With r²SCAN, we obtain for the (211) surface of TiNbRe2 (No. 225) an E_surf of 3.33 J/m2.
With r2SCAN+U+rVV10, we obtain for Mn2Sb3O6Br (No. 13) a mass per unit volume of 5.30 g/cc and a formation energy with respect to competing phases of -9 meV per atom.
Calculations on BaIrGa3 (No. 107) with r2SCAN+rVV10 yield a V/N of 21.3 Å³/atom.
With the study of doping limits (r2SCAN+rVV10, against HSE06's band edges), we obtain for Hg3BeTe4 (No. 215) a depth of the n-type pinning level below the bottom of the conduction band of 0.11 eV and a p-type doping limit relative to the valence band maximum of -0.43 eV.